DFT results

A Hf atom (bonded to 4 Br, and to 2 N of the surface) of intact adsorbed HfBr4 on non-crystalline Si3N4 functionalized with NH2 at 4.3 groups/nm² and NH at 4.3 groups/nm² (at a coverage of 0.86/nm²) was studied in r2SCAN ΔSCF on r2SCAN+rVV10 geometries (remark: not checked against measurements; one small patch, and a learned potential made the glass; the surface is metastable, as it has a lower form; at best metastable, as a reacted form is lower; less sure, as electrons probably drifted into a level that the hole pulls down; less sure for a transition metal in a compound), where its core-level Hf 4f7/2 binding-energy shift (relative to Hf bonded to 4 Br in gaseous HfBr4) equals -2.78 eV and its final-state (screening) part of the Hf 4f7/2 shift (relative to Hf bonded to 4 Br in gaseous HfBr4) equals -1.17 eV.
Within DFT-r2SCAN, a Zn atom (bonded to 4 O at 1.90 to 2.01 Å) in amorphous InGaZnO4 (defect-free, quenched sample 6) (remark: such values missed their lab check; a learned potential made the glass) is found to have a quadrupole coupling C_Q of ⁶⁷Zn of -20.4 MHz and a field-gradient asymmetry η of 0.72.
Within RPBE, normal Al-O bond near the interface of a-Al2O3 on a-SiO2 (0.6 Å into the amorphous Al2O3 from interface 1, total charge 0, reaction: Al-O + H2O → Al-OH + H-O) (remark: one path at one site in one model; the bonds that change differ from those named; an end point may not be fully relaxed; not checked against measurements) is found to have an energy of the initial state relative to the neutral site alone and H2O in the gas of -0.08 eV.
Within transition-state theory on ωB97M-V//r2SCAN+rVV10, the reaction Ru(tmm)(CO)3 → Ru(tmm)(CO)2* + CO (Ru(tmm)(CO)3 = tricarbonyl(trimethylenemethane)ruthenium) at a full inhibitor layer of bis(dimethylamino)dimethylsilane (bound by SiMe2(NMe2)2 + H* → SiC4H12N* + C2H7N; 1.7 per nm²), less one molecule per cell, on a-HfO2 (6.7 OH/nm²) (1.19 nm² supercell, gas pressure 10 Pa) (remark: not checked against measurements; a spectator ligand has slipped on or left its metal; one patch of a glass that a learned potential made; with estimated vibrations) is found to have a Arrhenius activation energy of the reaction from the adsorbed state (250 °C) of 1.77 eV, a log10 of the rate constant of the reaction from the adsorbed state in s⁻¹ (250 °C) of -3.9, a log10 of the reverse rate constant in s⁻¹ (250 °C) of 3.0 and a log10 of the reaction probability per collision (250 °C) of -11.9.
The reaction Hf(NMe2)4 → C8H23HfN4* + H* (by C-H scission; Hf(NMe2)4 = tetrakis(dimethylamido)hafnium) at a full inhibitor layer of acetylacetone (enol) (bound by Hacac → C5H7O2* + ½ H2; 2.4 per nm²) on bare Pt(111) (1.67 nm² cell, gas at 10 Pa) was studied in transition-state theory on optB88-vdW//r2SCAN+rVV10 (remark: not checked against measurements; assumes that the H is carried off; with estimated vibrations), where its log10 of the net rate per site in s⁻¹, ignoring competing reactions (150 °C) equals 0.1, its log10 of the net rate per site in s⁻¹, ignoring competing reactions (250 °C) equals -1.1 and its log10 of the net rate per site in s⁻¹, ignoring competing reactions (350 °C) equals -1.8.
Within transition-state theory on rev-vdW-DF2//r2SCAN+rVV10, the reaction O-H* + Ru(EtCp)2 → O-Ru(EtCp)* + EtCpH (Ru(EtCp)2 = bis(ethylcyclopentadienyl)ruthenium) at a full inhibitor layer of (3-aminopropyl)triethoxysilane (bound by APTES + H* → SiC7H18NO2* + C2H6O; 1.4 per nm²), less one molecule per cell, on a-SiO2 (4.1 OH/nm²) (1.45 nm² supercell, gas pressure 10 Pa) (remark: not checked against measurements; one patch of a glass that a learned potential made; the product can fall back, so it assumes a further step that takes 1 s; the slab has a lower form; with estimated vibrations) is found to have a log10 of the net rate per site in s⁻¹, ignoring competing reactions (150 °C) of -20.0, a log10 of the net rate per site in s⁻¹, ignoring competing reactions (250 °C) of -16.4 and a log10 of the net rate per site in s⁻¹, ignoring competing reactions (350 °C) of -14.2.
An O atom (bonded to 2 In and 1 Ga; 3.21 Å from the defect) at an O vacancy holding one H (charge +1; as H on metal; the missing O was bonded to 3 In; nearest metals In at 2.0 Å, In at 2.2 Å, In at 2.5 Å, Ga at 3.4 Å and In at 3.4 Å) in In-Ga-O in the amorphous phase (In:Ga at. ratio 1:1) was studied in LAK on r2SCAN geometries (remark: such values missed their lab check; a learned potential made the glass), where its quadrupole coupling C_Q of ¹⁷O equals 3.16 MHz.
Randomly placed Si vacancies in RuSi [Pm-3m] (11.8 per 100 lattice sites, or 24% of the Si sites) was studied in LDA on PBEsol geometries, where its density of states at the Fermi level equals 0.69 states/(eV atom).
Within ωB97X-D3(BJ), gaseous [(TaF5)2]⁺ (doublet, cation of: tantalum pentafluoride dimer) is found to have a Ta-Ta distance of 3.380 Å and a shortest Ta-F distance of 1.811 Å.
one excess H2O in molecular or dissociated (2 OH) form in a-InGaZnO (In/Ga/Zn = 2/1/1) (Fermi level at the conduction band minimum, against water vapour) was studied in HSE06 (relaxed in HSE06) (remark: a learned potential made the glass; not checked against measurements, and a related check on crystals missed; without dispersion), where its standard deviation over sites beside voids of the formation energy (charge 0, as a whole molecule) equals 0.45 eV.
A substitutional niobium impurity at the carbon site in zinc blende SiC (charge state +3, off-site Nb (interstitial–vacancy-like), free-carrier scattering neglected, defect concentration 1×10²⁰ cm⁻³) was studied in r2SCAN + T-matrix and Boltzmann transport (remark: this method missed its lab check on dopants that give free carriers; the defect's scattering is probably a little low; may not be converged in the phonon mesh), where its reduction of the lattice thermal conductivity at 300 K equals 69 % and its added thermal resistivity at 300 K equals 4.4 m K/kW.
Within DD-PBE0, interstitial O in amorphous In-Ga oxide (In:Ga = 3:1) (at a site where it rests at charge 0 as a peroxide ion, with O bonded to In at 2.13 Å, In at 2.32 Å, In at 2.38 Å, and O bonded to In at 2.14 Å, In at 2.15 Å) (remark: a learned potential made the glass; not checked against measurements, and a related check on crystals missed; a single hole may be bound too weakly; one site in one model; includes a lasting rearrangement of the glass) is found to have an effective correlation energy U of -0.45 eV.
Within rev-vdW-DF2, an adlayer of CH3CH(CH2)CH3 on Al/Co-terminated CoAl(110) (0.91 nm² cell) (remark: not checked against measurements; a forced packing, past saturation) is found to have a mean formation energy per adsorbate (6.6 per nm², against CH4(g) and H2(g)) of 3.53 eV.
A copper interstitial in monoclinic Ga2O3 (charge state +1, free-carrier scattering neglected, defect concentration 1 × 10²⁰ cm⁻³, directionally averaged) was studied in PBEsol (partly with r2SCAN force constants) + T-matrix and Boltzmann transport (remark: the same calculation in r2SCAN missed its lab check on dopants that give free carriers; the defect's scattering is probably a little low; probably a little high, from the phonon mesh), where its reduction of the lattice thermal conductivity at 300 K equals 16 % and its added thermal resistivity at 300 K equals 12 m K/kW.
Within rev-vdW-DF2//r2SCAN+rVV10, the reaction SiMe3(NMe2) → SiMe3* + NMe2* (SiMe3(NMe2) = (dimethylamino)trimethylsilane) on a-TiO2 (4.1 OH/nm²) (1.46 nm² surface unit cell) (remark: not checked against measurements; one patch of a glass that a learned potential made) is found to have a reaction energy (from the separated reactants to the adsorbed products, with the surface annealed) of -1.13 eV.
Within r2SCAN + T-matrix and Boltzmann transport, a substitutional copper impurity at the gallium site in GaN (net charge -1, 1 unpaired e⁻, 1E20 defects/cc, free-carrier scattering omitted) (remark: this method missed its lab check on dopants that give free carriers; the defect's scattering is probably a little low; leaves out scattering by the defect's spin or reorientation) is found to have a lattice thermal conductivity at 300 K (perpendicular to c) of 71.8 W/(m K) and a lattice thermal conductivity at 300 K (along c) of 77.1 W/(m K).
the polar Pca2₁ phase of Hf0.5Zr0.5O2 with 3.12 cat.% Ga and F on 1.56% of anion sites (fully relaxed at zero stress, one Zr16Hf15GaO63F special quasirandom structure, uniform switching path that exchanges the polar and spacer layers) was studied in r2SCAN+rVV10 (remark: this method missed its lab check; another path to the same state is lower; real films switch at far lower fields), where its intrinsic coercive field from the path's steepest slope (forward) equals 16.1 MV/cm and its intrinsic coercive field from the path's steepest slope (backward) equals 14.7 MV/cm.
The reaction O-H* + MoOF4 → O-MoOF3* + HF on a-WO3 surface (4.1 OH nm⁻²) representing the native oxide of tungsten (1.46 nm² supercell, gas pressure 10 Pa) was studied in transition-state theory on rev-vdW-DF2//r2SCAN+rVV10 (remark: this method missed its lab check on sticking probabilities; an unconfirmed saddle; one patch of a glass that a learned potential made; with estimated vibrations), where its Arrhenius activation energy of the reaction from the adsorbed state (250 °C) equals 0.32 eV, its log10 of the rate constant of the reaction from the adsorbed state in s⁻¹ (250 °C) equals 10.1 and its log10 of the reaction probability per collision (250 °C) equals -1.3.
Within B3LYP-D4/C-PCM, the third transition state in the aqueous cleavage of the In-O bond of [In(OH)3-OSi(OH)3]⁻ (a cluster model of a silicate of In) by HF with H3O⁺ (3 further explicit waters, etchant at 1 mol/L, its parts already together, a path on which the metal first binds the new group; at this point: In-O breaks) is found to have a In-O distance (bond to the leaving group) of 3.224 Å and a magnitude of the imaginary frequency of 58 cm-1.
the reactant complex of the gas-phase ligand exchange IrCp(CO)2 + AlCl3 → IrCl(CO)2 + AlCpCl2 (spin multiplicity 1) was studied in ωB97M-V//ωB97X-D3(BJ) (remark: not checked against measurements), where its enthalpy at 298 K relative to the separated reactants equals -132.2 kJ/mol.
the gas-phase reaction InH3(CO) → InH3 + CO was studied in a collision-limit estimate on PBE0-D3(BJ) (remark: not checked against measurements), where its log10 of an upper bound on the high-pressure rate constant in s⁻¹ (200 °C) equals 12.8.
A Ga atom (bonded to 5 O; to 4 O without the defect; 3.51 Å from the defect) at an O vacancy holding one H (charge -1; as H on metal; the missing O was bonded to 2 In and 2 Ga; nearest metals Ga at 1.9 Å, Ga at 2.4 Å, In at 2.5 Å, In at 2.6 Å and In at 2.7 Å) in amorphous In-Ga oxide (In:Ga = 1:2) was studied in LAK on r2SCAN geometries (remark: such values missed their lab check; a learned potential made the glass; metals trap two of the electrons, and in HSE06 such forms are almost never as stable as charge +1), where its quadrupole coupling C_Q of ⁷¹Ga equals -16.7 MHz.
An O atom (bonded to 4 In at 2.20 to 2.30 Å) in In2O3 in the amorphous phase (sample 3, generated by quenching, no defect introduced) was studied in HSE06 on r2SCAN geometries (remark: such values missed their lab check; a learned potential made the glass), where its quadrupole coupling C_Q of ¹⁷O equals 3.72 MHz.
HfCl4 adsorbed on a full inhibitor layer of acetic acid (bound by AcOH + OH* → C2H3O2* + H2O; 5.7 per nm²), less one molecule per cell, on (0001) surface of wurtzite CoO bearing 5.7 bridging OH groups per square nanometre, representing cobalt native oxide (1.40 nm² supercell, gas pressure 10 Pa) was studied in transition-state theory on optB88-vdW//r2SCAN+rVV10 (remark: not checked against measurements; this method nearly closes the oxide's gap; with estimated vibrations), where its log10 of the equilibrium fractional coverage by the intact molecule, ignoring reactions (250 °C) equals 0.0.
Within DFT-HSE06, isolated Al adatom on an unsupported 1T-HfSe2 monolayer (remark: such sites, shapes and spins missed their lab check) is found to have a net spin moment (charge +2) of 1 μB, a distance from the Al atom to its nearest neighbour, Se (charge +2) of 2.47 Å, a height of the Al atom above the sheet's outer atomic plane (charge +2) of 1.26 Å, a Bader charge of the Al atom (charge +2) of 1.55 e, a net spin moment (charge +1) of 0.0 μB and a distance from the Al atom to its nearest neighbour, Se (charge +1) of 2.78 Å.
Within scalar-relativistic MP2, the Ne–As pair (neutral atoms, isolated) (lowest electronic state found, relative to the separated-atom limit) (remark: not checked against measurements) is found to have an interaction energy (0.15 Å apart) of 10969.9 eV, an interaction energy (0.2 Å apart) of 6329.8 eV, an interaction energy (0.25 Å apart) of 4053.6 eV, an interaction energy (0.3 Å apart) of 2663.7 eV, an interaction energy (0.35 Å apart) of 1806.0 eV and an interaction energy (0.4 Å apart) of 1263.7 eV.
Within RPBE//rev-vdW-DF2, N2H4 on NH/Rh(111) at a precoverage of 4.0 NH/nm² (1.01 nm² surface supercell) (remark: the same calculation in rev-vdW-DF2 missed its lab check on clean surfaces) is found to have an adsorption energy (negative if bound) of -0.41 eV and a change in adsorption energy from the clean surface (positive if weaker) of 0.19 eV.
Within DFT-HSE06, a Si dangling bond (backed by three Si, a centre of the Pb family) near the interface of SiO2 on Si(110), model 2 (z = 1.2 Å into Si, with z = 0 at interface 1) (remark: one site in one model) is found to have a net spin moment (charge state 0) of 1 μB, a length of the Si atom's shortest bond, to Si (charge state 0) of 2.357 Å, an intrinsic atomic orbital (IAO) charge of the Si atom (charge state 0) of -0.11 e and a largest Hirshfeld spin of one atom, on Si (charge state 0) of 0.56 μB.
Within r2SCAN on HSE06 geometries, a nickel substitutional in Si (charge -1, spin 1/2, about Cs symmetry, nucleus: Si with 4 Si at 2.35 to 2.36 Å, 3.85 Å from the atom with the most spin, mean of 2 alike) (remark: not the lowest state that a search found; the ground state is unsure; the isotropic part lacks core polarization) is found to have an isotropic ²⁹Si hyperfine coupling a of -28.6 MHz and an axial ²⁹Si hyperfine coupling b (A∥ = a + 2b) of -3.66 MHz.
Within r2SCAN+rVV10, polar orthorhombic (Pca21) Hf0.5Zr0.5O2 with Ba on 6.25% of the cation sites and Ta on 12.5% of the cation sites (stress-free, one quasi-random Hf13Zr13Ta4Ba2O64 cell) (remark: not checked against measurements) is found to have a Hill bulk modulus of 188 GPa and a Hill shear modulus of 98 GPa.
An F atom (bonded to Ta; F-Ta 1.88 Å) of intact adsorbed TaF5 on Ru(0001) (clean surface) (at a coverage of 0.99/nm²) was studied in r2SCAN+rVV10, where its height above the adsorbate-free surface's top heavy atom equals 4.2 Å.
Within PBE0-D3(BJ)/SMD//B3LYP-D4 with no outer waters, the aqueous conversion of [Hg(C2H3N3)(H2O)5]²⁺ (octahedral, singlet, ligand bound by 1 ring N, protonated at ring N) to [Hg(C2H3N3)(H2O)3]²⁺ (tetrahedral, singlet, ligand bound by 1 ring N, protonated at ring N) (balanced by liquid water; ligand, in any protonation state: 1,2,4-triazole) (remark: not checked against measurements) is found to have a standard Gibbs energy change at 25 °C of -4.9 kJ/mol.